First-principles data

1. Al4B4N7As in Pmm2: r2SCAN+D3(BJ) m<sub>h</sub>* (harmonic average over directions) 0.380 m_e
2. LaBi<sub>2</sub>FeO<sub>6</sub> in R3, rhombohedral: GGA-PBE (remark: doubtful) m<sub>h</sub>* (harmonic average over directions) 1.991 m_e
3. AlB<sub>3</sub>N<sub>4</sub> in Pmm2, orthorhombic: GLLB-SC (remark: doubtful) m<sub>h</sub>* (harmonic average over directions) 1.209 m_e
4. Sc<sub>2</sub>TiSiO<sub>7</sub> in Cm, monoclinic: GGA-PBEsol (remark: doubtful) m<sub>h</sub>* (harmonic average over directions) 4.767 m_e